Relaxed structures from a DFT study of these cases:
- N on O's site with added F near the interface of amorphous Al2O3 on amorphous InGaZnO4
- N on O's site near the interface of amorphous Al2O3 on amorphous InGaZnO4

They can include metastable forms and reference structures, such as a clean host or a free molecule. Learned potentials proposed many of the starting structures, and made any amorphous part.

A periodic cell (Al52FGa20In20NO157Zn20, charge +4), relaxed in r2SCAN:
271
Lattice="11 0 0 0 11 0 0 0 25.6374" pbc="T T T"
Ga 8.287 3.733 0.291
O 7.567 9.464 0.274
O 0.274 9.877 0.275
In 2.583 3.931 0.424
Zn 6.897 0.239 0.599
Zn 3.523 0.542 0.662
O 5.669 7.212 0.717
Ga 5.724 5.314 1.041
In 10.891 6.102 1.005
In 3.546 7.434 1.139
In 9.4 9.053 1.093
O 5.874 3.21 1.167
O 8.964 5.281 1.165
O 1.369 7.64 1.26
O 3.863 5.305 1.394
O 9.09 2.615 1.567
Zn 10.991 2.848 1.579
O 3.339 9.837 1.641
O 3.032 2.187 1.666
O 0.418 0.936 1.751
Zn 1.471 9.605 1.831
O 0.974 4.473 2.024
O 5.903 0.277 2.36
Ga 5.844 2.095 2.554
O 9.774 7.489 2.588
O 8.866 10.466 2.609
O 6.465 5.567 2.826
Zn 8.518 5.848 3.017
Ga 10.421 0.262 3.116
O 4.198 7.6 3.178
Zn 8.852 2.865 3.422
Ga 2.872 2.08 3.464
In 4.307 9.772 3.459
O 0.504 9.691 3.56
Ga 1.612 4.816 3.662
O 4.627 2.734 3.839
Zn 5.01 4.704 3.776
O 7.174 2.129 3.888
Ga 10.867 7.939 3.996
In 7.369 10.893 4.114
O 3.108 0.457 4.331
O 9.521 4.43 4.344
O 0.96 6.433 4.324
In 6.051 7.25 4.299
O 1.595 3.077 4.379
O 6.085 9.298 4.355
O 10.079 1.445 4.474
O 3.265 5.137 4.497
Zn 2.931 7.11 4.602
O 7.997 6.813 4.946
Zn 1.667 10.31 5.078
O 3.008 8.939 5.215
Ga 5.821 2.569 5.408
Zn 10.845 3.169 5.369
O 6.197 4.349 5.465
O 6.128 0.808 5.787
O 8.476 10.189 5.811
O 10.718 8.132 5.855
In 8.285 4.882 5.973
Zn 4.045 0.604 6.08
O 4.971 6.836 6.099
In 2.933 4.305 6.443
O 4.085 2.499 6.526
Zn 0.272 6.17 6.462
In 9.773 0.687 6.559
In 8.658 8.129 6.614
O 0.644 10.803 6.597
O 0.867 4.223 6.81
F 2.304 6.399 6.754
O 9.557 2.793 6.907
In 3.891 8.308 7.095
O 9.486 6.166 7.278
O 4.574 10.292 7.302
Zn 5.692 5.508 7.368
Ga 0.423 9.148 7.367
In 6.751 10.711 7.535
O 6.998 8.617 7.721
O 7.372 4.496 7.811
O 1.957 8.566 8.024
O 4.11 4.507 8.156
O 8.559 0.521 8.276
O 6.103 1.883 8.529
Ga 4.438 2.653 8.505
O 9.977 8.906 8.458
In 8.067 2.65 8.565
In 0.145 3.434 8.663
O 3.449 1.083 9.01
Zn 8.465 5.613 9.008
O 0.014 1.338 9.102
O 5.915 6.194 9.232
O 4.209 8.526 9.23
Ga 4.278 10.408 9.186
Zn 2.199 7.479 9.542
Zn 1.71 0.952 9.743
O 9.417 3.981 9.673
In 6.375 8.198 9.675
O 6.076 10.453 9.735
O 1.655 4.001 9.976
Ga 4.686 5.205 10.146
Ga 9.972 7.966 10.077
In 9.555 0.255 10.24
O 8.322 7.098 10.233
O 4.521 3.338 10.398
O 0.46 6.934 10.367
Zn 6.151 1.347 10.503
O 8.048 1.757 10.562
O 1.633 9.916 10.564
O 3.251 6.377 10.692
Ga 2.837 3.153 11.201
O 9.707 9.407 11.231
O 3.622 10.194 11.262
N 2.476 9.753 11.458
O 2.161 1.516 11.557
In 9.189 3.009 11.736
In 1.068 5.36 11.658
O 5.832 8.415 11.764
Ga 4.415 7.233 11.938
O 5.491 5.726 11.957
Zn 7.547 6.381 12.01
O 10.18 0.973 12.181
O 5.469 1.071 12.265
O 0.047 3.582 12.349
Zn 5.649 10.195 12.407
O 8.225 4.675 12.493
O 2.757 4.326 12.598
Ga 0.872 1.336 12.841
Ga 9.788 9.061 13.052
O 8.331 7.841 13.205
O 3.37 7.682 13.324
Zn 4.424 4.709 13.405
Ga 2.135 9.111 13.413
O 0.457 8.296 13.476
O 0.254 5.687 13.608
Ga 6.119 1.956 13.699
O 7.983 2.18 13.733
O 1.533 10.841 13.805
O 5.973 3.759 14.007
Al 7.785 4.136 14.105
Al 10.989 4.012 14.154
O 6.443 10.146 14.214
O 0.52 2.24 14.406
Ga 7.11 8.458 14.383
O 9.486 10.016 14.605
Al 0.475 6.987 14.707
In 9.426 1.127 14.9
O 9.373 3.858 14.986
O 7.437 5.686 15.04
O 3.043 9.286 15.113
O 4.131 5.746 15.192
Al 3.654 7.583 15.254
O 5.668 7.639 15.321
O 5.418 1.467 15.385
O 1.984 6.799 15.541
Al 1.926 10.559 15.576
O 3.095 3.407 15.701
Al 5.792 5.759 15.829
O 10.138 7.324 15.812
Al 6.247 10.965 15.788
O 0.769 4.299 15.853
Al 2.487 5.079 15.963
Al 1.371 2.56 16.068
Al 8.569 6.519 16.177
O 8.001 8.348 16.184
Al 9.804 9.103 16.202
O 7.904 0.325 16.319
O 2.257 1.077 16.278
O 0.467 9.803 16.311
Al 4.604 2.782 16.364
O 10.486 1.929 16.638
Al 9.64 3.545 16.785
O 5.692 4.183 16.758
O 5.492 9.795 16.848
Al 6.374 8.225 17.036
O 7.967 2.846 17.332
O 8.865 5.152 17.263
O 3.94 7.709 17.287
O 6.686 6.425 17.39
Al 7.179 4.379 17.7
O 2.485 5.272 17.748
O 2.718 10.259 17.7
Al 7.874 1.185 17.866
O 4.299 1.999 17.902
Al 4.133 9.365 17.878
O 1.538 2.655 18.025
Al 0.996 9.674 18.011
Al 2.64 1.134 18.128
Al 2.697 6.914 18.32
O 10.085 9.16 18.355
O 10.309 3.574 18.523
O 1.338 8.027 18.486
Al 10.865 1.835 18.647
Al 1.171 4.359 18.637
O 6.439 0.552 18.657
O 0.83 0.245 18.817
O 9.29 0.883 18.84
O 0.126 5.802 18.85
O 6.731 8.523 18.756
Al 9.458 5.109 19.206
Al 7.195 6.82 19.228
Al 10.694 7.491 19.212
O 8.943 6.903 19.283
O 7.419 4.825 19.387
Al 5.097 1.573 19.467
Al 9.452 10.318 19.624
O 4.522 9.384 19.652
Al 6.348 10.006 19.822
O 3.327 0.964 19.87
O 3.404 6.784 19.936
O 1.886 4.275 20.324
O 0.448 1.942 20.432
O 5.907 6.445 20.401
O 5.971 2.851 20.453
O 7.978 10.181 20.508
Al 0.95 0.218 20.7
Al 6.12 4.67 20.825
Al 4.795 7.813 20.77
O 5.547 0.405 20.889
O 9.738 4.789 20.926
O 0.105 7.532 20.947
O 2.079 9.8 20.851
Al 3.744 10.558 20.933
O 10.447 10.327 21.037
Al 2.924 5.518 21.071
Al 1.292 3.029 21.454
O 6.153 8.837 21.489
O 4.354 4.618 21.66
Al 6.59 1.698 21.811
Al 0.017 5.843 21.793
Al 1.655 8.2 21.761
O 3.571 8.204 22.058
Al 7.574 9.641 22.142
O 8.264 2.362 22.243
O 1.771 6.295 22.157
O 7.18 4.877 22.32
Al 8.876 4.213 22.38
O 0.956 0.483 22.523
O 2.66 2.481 22.517
O 0.36 3.965 22.591
Al 10.592 10.236 22.843
O 3.842 10.954 22.751
Al 4.128 3.382 22.908
O 6.982 0.125 23.023
O 9.045 9.094 22.988
O 5.601 2.419 23.124
O 9.766 5.972 23.09
Al 2.432 0.859 23.296
O 0.754 8.864 23.28
Al 6.575 5.778 23.721
O 5.01 6.444 23.711
Al 4.109 7.904 23.688
Al 5.325 10.832 23.721
Al 9.248 7.486 23.758
Al 8.689 1.706 23.853
O 9.986 0.515 24.201
O 9.307 3.542 24.223
O 7.564 7.185 24.231
Al 0.099 3.893 24.288
O 5.324 9.139 24.284
O 4.071 3.482 24.684
O 2.797 8.027 24.847
O 2.129 0.494 24.959
Al 5.711 2.636 25.005
Al 1.03 8.399 25.008
O 6.709 4.629 25.112
O 1.008 5.134 25.126
O 5.173 0.813 25.227
O 7.489 1.949 25.166
O 10.255 7.665 25.234
Al 6.52 8.229 25.229
O 0.605 2.554 25.327
Al 0.425 0.71 25.486

A periodic cell (Al52FGa20In20NO157Zn20, charge -2), relaxed in r2SCAN:
271
Lattice="11 0 0 0 11 0 0 0 25.6374" pbc="T T T"
Ga 8.302 3.755 0.316
O 7.604 9.49 0.261
O 0.298 9.914 0.262
In 2.585 3.943 0.5
Zn 6.878 0.25 0.581
Zn 3.642 0.503 0.675
O 5.739 7.186 0.729
Ga 5.71 5.293 1.113
O 8.973 5.332 1.099
In 3.586 7.497 1.108
In 9.433 9.08 1.123
O 5.892 3.23 1.187
In 10.956 6.126 1.175
O 1.387 7.699 1.158
O 3.85 5.377 1.335
O 3.377 9.735 1.54
O 3.109 2.194 1.595
O 9.085 2.651 1.586
Zn 10.987 2.865 1.655
O 0.445 0.954 1.751
Zn 1.513 9.628 1.852
O 5.631 0.311 2.116
O 0.928 4.448 2.19
Ga 5.831 2.067 2.56
O 9.718 7.506 2.583
O 8.892 10.499 2.621
O 6.412 5.537 2.903
Zn 8.47 5.791 2.97
Ga 10.468 0.276 3.147
O 4.348 7.692 3.129
Ga 2.907 1.984 3.388
In 4.43 9.873 3.383
Zn 8.846 2.801 3.501
O 0.503 9.694 3.535
O 7.177 1.917 3.809
O 1.157 6.677 3.757
O 4.641 2.638 3.886
O 3.007 0.288 4.019
Zn 5.025 4.66 4.03
Ga 1.371 4.809 3.977
Ga 10.849 7.943 4.002
O 9.29 4.496 4.233
O 1.687 2.915 4.335
In 6.109 7.335 4.304
O 6.22 9.415 4.319
Zn 2.969 7.087 4.381
In 7.655 10.91 4.409
O 10.075 1.471 4.452
O 3.224 5.125 4.591
O 7.991 6.883 5.029
Zn 1.767 10.2 5.016
O 3.092 8.821 5.208
Ga 5.705 2.318 5.537
O 6.197 4.119 5.536
Zn 0.098 2.719 5.629
O 0.788 4.722 5.837
O 10.761 8.03 5.816
O 8.96 10.095 5.803
In 8.256 4.934 5.953
O 6.652 0.859 6.077
O 5.117 6.76 6.098
In 2.76 3.876 6.33
O 4.123 2.195 6.574
Zn 0.299 6.338 6.707
In 8.754 8.167 6.684
O 0.968 10.623 6.716
In 4 8.25 7.004
In 9.951 0.348 7.136
O 1.46 2.382 7.144
O 9.707 2.48 7.117
Zn 2.773 0.759 7.27
Zn 5.632 5.325 7.395
O 9.43 6.17 7.369
O 1.826 7.386 7.533
O 4.206 10.307 7.552
O 7.006 8.702 7.741
Ga 0.869 9.001 7.659
O 7.42 4.369 7.791
In 6.348 10.756 7.811
O 3.957 4.438 7.957
O 10.16 8.869 8.429
O 8.357 0.321 8.514
In 8.019 2.495 8.548
Ga 4.353 2.675 8.56
O 6.009 1.846 8.692
In 0.227 2.974 8.757
Zn 8.524 5.459 9.016
O 4.291 8.086 9.073
O 1.972 9.55 9.103
O 3.245 1.244 9.175
O 10.884 0.93 9.27
O 5.949 5.982 9.311
Zn 2.171 7.466 9.511
O 9.443 3.784 9.644
In 6.394 8.061 9.645
Ga 3.881 9.896 9.559
O 5.785 10.279 9.889
Zn 1.601 0.298 9.975
O 1.599 3.917 9.96
Ga 9.919 7.963 10.063
O 8.303 7.001 10.185
Ga 4.617 5.284 10.341
O 4.471 3.433 10.378
O 0.392 6.952 10.407
In 9.365 0.191 10.515
Zn 6.016 1.209 10.568
O 7.914 1.724 10.707
O 3.078 6.341 10.782
Ga 2.803 2.961 11.087
O 9.253 9.279 11.26
F 0.68 10.078 11.391
O 2.026 1.396 11.539
N 3.5 9.415 11.472
In 1.149 5.306 11.565
In 9.088 3.092 11.701
Ga 4.174 7.574 11.909
O 5.267 5.907 12.043
Zn 7.369 6.408 11.975
O 6.02 8.303 11.989
O 5.16 1.239 12.268
O 10.928 3.637 12.296
Zn 4.909 10.336 12.437
O 10.023 1.02 12.514
O 2.724 4.108 12.535
O 8.058 4.705 12.456
Ga 1.978 9.263 12.621
Ga 0.85 1.221 12.88
Ga 9.68 8.928 13.038
O 0.433 8.298 13.288
Zn 4.278 4.774 13.359
O 3.134 7.713 13.441
O 8.296 7.703 13.383
O 0.557 5.615 13.601
Ga 5.935 2.053 13.663
O 7.795 2.24 13.749
Ga 6.664 8.447 13.781
O 1.62 10.724 13.762
O 5.845 3.843 14.014
O 6.252 10.227 14.024
Al 0.059 3.986 14.081
Al 7.704 4.119 14.08
O 0.734 2.307 14.352
Al 0.629 7.041 14.531
O 9.536 10.023 14.527
In 9.361 1.163 14.729
O 9.405 3.843 14.847
O 7.409 5.605 15.076
O 4.068 5.734 15.199
Al 3.559 7.543 15.186
O 5.692 7.644 15.217
O 5.348 1.487 15.38
O 10.215 7.306 15.548
O 3.224 9.343 15.483
Al 1.86 10.466 15.469
O 1.938 6.815 15.645
Al 6.268 10.992 15.624
O 3.041 3.396 15.776
Al 5.75 5.779 15.812
O 0.68 4.255 15.955
Al 2.421 5.08 16.023
Al 8.649 6.556 15.974
Al 9.83 9.036 15.996
Al 1.377 2.491 16.079
O 7.894 0.396 16.184
O 2.202 0.94 16.316
O 8.179 8.303 16.324
Al 4.586 2.803 16.395
O 0.476 9.715 16.354
O 10.487 1.917 16.54
Al 9.771 3.627 16.674
O 5.679 4.189 16.77
O 5.615 9.825 16.752
Al 6.503 8.258 16.962
Al 3.961 9.389 17.095
O 8.033 2.919 17.223
O 8.946 5.238 17.16
O 4.006 7.643 17.236
O 6.634 6.433 17.377
Al 7.248 4.467 17.589
Al 7.916 1.25 17.742
O 2.499 5.28 17.798
O 4.267 1.996 17.919
O 1.536 2.627 18.034
O 2.797 10.225 17.985
Al 1.019 9.649 18.097
Al 2.634 1.076 18.189
Al 2.797 6.943 18.345
O 10.312 3.577 18.486
O 1.383 7.975 18.493
O 6.478 0.643 18.57
Al 10.861 1.842 18.64
O 10.22 9.164 18.591
Al 1.184 4.354 18.66
O 6.796 8.572 18.699
O 0.842 0.276 18.838
O 9.279 0.871 18.796
O 0.138 5.785 18.922
Al 9.459 5.111 19.214
Al 7.224 6.869 19.161
O 7.489 4.827 19.313
O 8.969 6.9 19.325
Al 10.728 7.494 19.264
Al 5.115 1.617 19.471
Al 6.34 10.102 19.632
Al 9.429 10.33 19.675
O 3.349 1.003 19.939
O 4.674 9.379 19.857
O 3.464 6.783 19.962
O 1.922 4.262 20.341
O 5.962 6.466 20.346
O 5.995 2.915 20.427
O 0.441 1.977 20.45
O 7.916 10.097 20.487
Al 0.937 0.246 20.732
O 5.657 0.477 20.847
Al 6.166 4.714 20.793
Al 4.885 7.855 20.841
O 9.766 4.761 20.944
O 2.04 9.8 20.852
Al 3.738 10.512 20.891
O 0.123 7.539 20.998
Al 2.952 5.532 21.072
O 10.384 10.459 21.114
Al 1.32 3.034 21.486
O 4.386 4.652 21.658
Al 6.612 1.742 21.8
Al 0.038 5.839 21.808
Al 1.677 8.205 21.799
O 6.203 8.627 21.852
O 3.56 8.198 22.078
O 8.286 2.384 22.24
O 1.79 6.281 22.164
Al 7.578 9.608 22.155
O 7.206 4.917 22.308
Al 8.888 4.236 22.404
O 1.013 0.507 22.541
O 2.71 2.496 22.522
O 0.417 3.984 22.637
O 3.891 10.944 22.703
Al 4.156 3.434 22.924
Al 10.604 10.267 22.895
O 7.015 0.135 23.012
O 9.073 9.102 23.01
O 5.648 2.507 23.1
O 9.781 5.984 23.093
Al 2.503 0.868 23.303
O 0.771 8.889 23.297
Al 6.594 5.791 23.739
O 5.024 6.435 23.72
Al 4.158 7.915 23.685
Al 5.365 10.797 23.691
Al 9.273 7.496 23.796
Al 8.704 1.725 23.858
O 10.011 0.547 24.196
O 9.323 3.558 24.211
Al 0.113 3.919 24.338
O 7.595 7.176 24.268
O 5.311 9.156 24.389
O 4.077 3.517 24.69
O 2.815 8.011 24.793
O 2.189 0.524 24.965
Al 5.732 2.685 24.999
Al 1.05 8.395 25.036
O 5.19 0.86 25.113
O 6.71 4.607 25.1
O 7.507 1.962 25.163
O 1 5.139 25.222
O 10.273 7.675 25.256
Al 6.56 8.233 25.258
O 0.604 2.566 25.351
Al 0.486 0.737 25.518

A periodic cell (Al52FGa20In20NO157Zn20, charge -2), relaxed in r2SCAN:
271
Lattice="11 0 0 0 11 0 0 0 25.6374" pbc="T T T"
O 7.602 9.474 0.256
O 0.297 9.903 0.275
Ga 8.283 3.739 0.372
In 2.577 3.926 0.498
Zn 6.886 0.233 0.603
Zn 3.598 0.494 0.652
O 5.737 7.186 0.751
Ga 5.705 5.291 1.106
In 10.944 6.117 1.144
In 3.579 7.482 1.108
In 9.428 9.074 1.115
O 5.888 3.205 1.2
O 8.969 5.31 1.159
O 1.384 7.687 1.151
O 3.846 5.36 1.327
O 3.364 9.75 1.549
O 3.103 2.171 1.601
O 9.075 2.627 1.643
Zn 10.977 2.858 1.692
O 0.428 0.94 1.79
Zn 1.5 9.608 1.869
O 5.727 0.263 2.215
O 0.929 4.459 2.171
Ga 5.824 2.05 2.573
O 9.706 7.504 2.567
O 8.876 10.509 2.602
O 6.404 5.508 2.901
Zn 8.479 5.778 3.026
O 4.31 7.672 3.121
Ga 10.447 0.256 3.181
Ga 2.873 1.973 3.393
In 4.377 9.854 3.409
Zn 8.842 2.777 3.55
O 0.492 9.685 3.552
O 1.158 6.696 3.746
O 7.163 1.936 3.849
O 4.616 2.621 3.885
Zn 5.022 4.628 4.015
Ga 1.384 4.838 3.952
Ga 10.821 7.935 3.987
O 2.965 0.29 4.053
O 1.654 2.946 4.31
O 9.33 4.455 4.29
In 6.072 7.281 4.295
O 6.149 9.346 4.344
In 7.534 10.861 4.306
Zn 2.956 7.093 4.395
O 10.092 1.408 4.556
O 3.232 5.13 4.573
O 7.96 6.826 5.015
Zn 1.729 10.192 5.065
O 3.089 8.841 5.201
Ga 5.687 2.309 5.525
O 6.193 4.106 5.54
Zn 0.068 2.851 5.605
O 8.869 10.058 5.698
O 0.817 4.794 5.84
O 10.685 8.017 5.781
O 6.515 0.764 6.006
In 8.249 4.901 5.991
O 5.08 6.784 6.117
In 2.754 3.915 6.325
O 4.107 2.233 6.58
Zn 0.272 6.4 6.712
In 8.718 8.165 6.67
O 0.904 10.635 6.752
In 9.872 0.447 6.854
In 3.968 8.289 7.009
O 1.42 2.421 7.107
O 9.654 2.573 7.076
Zn 2.742 0.851 7.298
Zn 5.624 5.386 7.419
O 9.403 6.162 7.385
O 1.795 7.499 7.553
O 6.958 8.702 7.729
O 4.052 10.341 7.663
O 7.375 4.381 7.83
Ga 0.836 9.103 7.819
In 6.288 10.754 7.791
O 3.944 4.503 7.935
O 8.372 0.334 8.375
O 10.117 8.813 8.446
Ga 4.4 2.759 8.529
In 7.997 2.504 8.556
O 5.994 1.814 8.657
In 0.199 3.001 8.737
Zn 8.503 5.465 9.052
O 4.23 8.057 9.08
O 3.176 1.477 9.215
O 10.892 0.97 9.259
O 5.967 6.014 9.345
O 1.852 9.593 9.33
Zn 2.198 7.287 9.473
O 9.427 3.776 9.67
In 6.395 8.073 9.657
Ga 3.835 9.812 9.655
O 5.75 10.255 9.847
Zn 1.607 0.414 9.926
O 1.603 3.865 9.967
Ga 9.993 7.872 10.066
O 8.329 7.038 10.211
O 4.547 3.459 10.346
O 0.43 6.791 10.342
In 9.329 0.146 10.358
Ga 4.683 5.284 10.417
Zn 6.004 1.134 10.563
O 7.895 1.675 10.638
O 3.128 6.322 10.835
Ga 2.876 2.854 10.99
O 9.739 9.323 11.236
O 2.077 1.29 11.564
In 1.187 5.192 11.59
N 3.487 9.413 11.562
In 9.091 2.993 11.718
Ga 4.245 7.559 11.941
O 6.07 8.216 11.909
Zn 7.42 6.414 12.015
O 5.296 5.861 12.118
O 5.173 1.363 12.241
O 10.987 3.443 12.342
O 9.999 0.935 12.354
O 8.166 4.706 12.446
O 2.77 3.986 12.489
Ga 2.021 9.073 12.731
Zn 4.46 10.646 12.746
Ga 0.776 1.264 12.8
Ga 9.754 8.972 13.069
O 0.436 8.129 13.187
O 8.305 7.816 13.303
Zn 4.285 4.686 13.37
O 3.157 7.637 13.447
O 0.514 5.52 13.582
O 1.246 10.547 13.588
Ga 6.004 2.065 13.669
O 7.878 2.23 13.687
Ga 6.657 8.54 13.706
O 5.928 3.864 14.019
O 6.224 10.293 14.002
Al 0.066 3.896 14.118
Al 7.771 4.131 14.069
F 3.436 0.438 14.227
O 0.638 2.146 14.415
Al 0.599 6.951 14.526
O 9.538 10.026 14.556
In 9.422 1.143 14.763
O 9.421 3.789 14.887
O 7.486 5.633 15.044
O 4.102 5.703 15.191
Al 3.555 7.487 15.207
O 5.726 7.649 15.162
Al 2.023 10.618 15.211
O 5.522 1.572 15.432
O 3.161 9.258 15.454
Al 6.314 0.012 15.621
O 1.936 6.729 15.604
O 10.231 7.316 15.562
Al 5.806 5.779 15.745
O 3.073 3.357 15.766
O 0.719 4.203 15.921
Al 2.456 5.032 16.027
Al 8.655 6.597 16.017
Al 1.387 2.459 16.131
Al 9.902 9.076 16.069
O 7.944 0.396 16.199
O 0.573 9.774 16.233
O 8.207 8.34 16.321
O 2.179 0.916 16.38
Al 4.638 2.815 16.4
O 10.502 1.919 16.631
Al 9.771 3.612 16.712
O 5.615 9.83 16.704
O 5.711 4.221 16.757
Al 6.525 8.277 16.915
Al 3.959 9.385 17.02
O 8.979 5.242 17.168
O 4.015 7.63 17.201
O 8.05 2.932 17.261
O 6.693 6.45 17.33
Al 7.261 4.486 17.591
Al 7.937 1.255 17.751
O 2.51 5.272 17.799
O 4.304 2.027 17.927
Al 1.112 9.709 17.941
O 2.904 10.239 18.016
O 1.571 2.639 18.055
Al 2.68 1.083 18.197
Al 2.805 6.949 18.329
O 1.408 8.027 18.41
O 10.204 9.198 18.406
O 10.353 3.608 18.505
O 6.492 0.644 18.56
Al 10.882 1.834 18.622
Al 1.196 4.355 18.684
O 6.779 8.582 18.663
O 0.879 0.258 18.815
O 9.289 0.875 18.815
O 0.179 5.832 18.908
Al 7.236 6.893 19.137
Al 9.484 5.162 19.164
Al 10.759 7.558 19.152
O 7.514 4.869 19.307
O 8.993 6.955 19.26
Al 5.149 1.643 19.477
Al 6.353 10.11 19.605
Al 9.442 10.302 19.623
O 3.386 1.04 19.95
O 4.715 9.38 19.92
O 3.449 6.779 19.956
O 5.981 6.477 20.341
O 0.439 1.947 20.42
O 6.038 2.936 20.441
O 1.886 4.247 20.379
O 7.929 10.053 20.465
Al 0.952 0.224 20.697
O 5.69 0.497 20.847
Al 6.224 4.731 20.808
O 9.786 4.853 20.895
O 0.138 7.667 20.901
Al 4.903 7.851 20.869
O 2.1 9.822 20.872
Al 3.782 10.557 20.893
Al 2.932 5.527 21.071
O 10.407 10.412 21.064
Al 1.238 3.015 21.506
O 4.38 4.665 21.674
Al 10.963 6.024 21.675
Al 6.64 1.753 21.821
Al 1.702 8.242 21.778
O 6.215 8.591 21.915
O 1.706 6.271 22.114
O 3.559 8.132 22.098
Al 7.577 9.607 22.149
O 8.327 2.378 22.27
O 7.285 4.902 22.316
Al 9.037 4.212 22.401
O 0.999 0.507 22.513
O 2.655 2.536 22.558
O 0.144 3.754 22.649
O 3.899 10.97 22.713
Al 4.147 3.433 22.929
Al 10.608 10.271 22.866
O 7.008 0.129 23.014
O 9.079 9.114 23.006
O 5.646 2.504 23.112
O 9.821 6.037 23.05
Al 2.481 0.875 23.289
O 0.776 8.889 23.286
Al 6.64 5.762 23.742
Al 4.179 7.889 23.699
Al 5.366 10.792 23.71
O 5.069 6.422 23.753
Al 9.277 7.511 23.796
Al 8.721 1.742 23.899
O 10.022 0.548 24.209
O 9.287 3.572 24.317
O 7.621 7.155 24.296
Al 0.084 3.866 24.37
O 5.302 9.15 24.409
O 4.072 3.496 24.7
O 2.82 7.993 24.792
O 2.161 0.512 24.948
Al 5.728 2.669 25.014
Al 1.056 8.392 25.027
O 6.705 4.595 25.128
O 5.185 0.841 25.151
O 7.5 1.933 25.191
O 0.996 5.112 25.186
O 10.28 7.671 25.253
Al 6.557 8.212 25.259
O 0.602 2.548 25.407
Al 0.47 0.722 25.538
